Simulation summary

Q: What does PBE0@PBE give for GeN₄OSeSi₃ (No. 1) (-0.75% biaxial strain in the (100) plane)?
A: The calculated direct band gap is 5.755 eV.

Q: What does PET-OMat-S (machine-learned potential) give for Au₃Co (No. 221) (remark: not the ground state)?
A: The softest optical mode frequency at q = 0 (negative if unstable) is 73.00 cm-1.